Computed values

Task: estimate the PBE0-D3(BJ) on r2SCAN+rVV10 geometries result for the reaction Ge-Se + NH3 → Ge-NH2 + H-Se of one molecule with one Ge-Se bond in glassy GeSe2 (attack at the Ge of one GeSe4 unit, 2.38 Å bond taken as typical, leaving Se shared by 2 Ge with a bridging angle of 80°) (remark: not checked against measurements; a learned potential made the glass).
Answer: relative energy ΔE of the reactant complex (free gas + empty glass = 0) -0.52 eV

Task: estimate the rev-vdW-DF2 on r2SCAN+rVV10 geometries result for the reaction Si-O + H2 → Si-H + H-O of one molecule with one Si-O bond in ordinary-density a-SiO2 constructed with a bond-switching algorithm (at one Si–O–Si linkage of 143°, 1.64 Å breaking bond selected for a low-energy final state, target Si bonded to 4 O, leaving O to 2 Si) (remark: not checked against measurements; the glass is a bond-switching model).
Answer: relative energy ΔE of the reactant complex (free gas + empty glass = 0) -0.13 eV

Q: What does r2SCAN+rVV10 give for the reaction Zn-O + NH3 → Zn-NH2 + H-O of one molecule with one Zn-O bond in amorphous InGaZnO4 (at one 1.97 Å bond picked for a low transition state, with the attacked Zn bonded to 5 O, and the leaving O to 2 Zn, 1 Ga and 1 In at angles of 91°, 104° and 148° to the bond) (remark: not checked against measurements; a learned potential made the glass; other bonds change too; the search is unsure in glasses with a metal; includes a lasting rearrangement of the glass)?
A: The relative energy ΔE of the reactant complex (free gas + empty glass = 0) is -0.72 eV.

Task: estimate the r2SCAN+rVV10 result for the reaction Si-OH + CH3OH → Si-OCH3 + H2O of one molecule with one Si-OH bond in Si36O75H6 model of amorphous SiO2 with a 1:6 OH-to-Si ratio (cleavage of one 1.61 Å bond chosen for a low-lying transition state, between an attacked Si bonded to 4 O and a leaving O bonded to 1 H and 1 Si with a bond angle of 121°) (remark: not checked against measurements; the glass is a bond-switching model; includes a lasting rearrangement of the glass).
Answer: relative energy ΔE of the reactant complex (free gas + empty glass = 0) -0.59 eV